Computed values

- a-InGaZnO4 obtained at a quenching rate of 270 K ps⁻¹, Zn atom (bonded to 4 O; 3.78 Å from the defect) at an O vacancy holding one H (charge +1; as H on metal; the missing O was bonded to 1 In and 2 Zn; nearest metals Zn at 1.8 Å, In at 2.2 Å, Zn at 2.3 Å, In at 2.8 Å and Ga at 3.1 Å): r²SCAN (remark: not checked against measurements; a learned potential made the glass; includes a lasting rearrangement of the glass; without the cell's charged background, about 0.2 eV higher per unit of positive charge; with the core hole its sign may differ) initial-state Zn 1s binding-energy shift (relative to its element's mean in the defect-free film) 0.26 eV, initial-state Zn 1s binding-energy shift (relative to the same atom without the defect) -0.23 eV